First-principles data

Within DFT (PBEsol), Mn_{i} in 4H-CSi (4H phase, in the +1 charge state) is found to have an on-site force constant of Mn (softest direction) of 20.1 eV/Å², an on-site force constant of Mn (intermediate direction) of 30.0 eV/Å² and an on-site force constant of Mn (stiffest direction) of 30.0 eV/Å².

Within DFT (PBEsol), Mn_{Al} in AlN (uncharged, 4 unpaired e⁻) (remark: sensitive to a small gap between the defect's levels) is found to have an on-site force constant of Mn (softest direction) of 13.1 eV/Å², an on-site force constant of Mn (intermediate direction) of 13.1 eV/Å² and an on-site force constant of Mn (stiffest direction) of 19.2 eV/Å².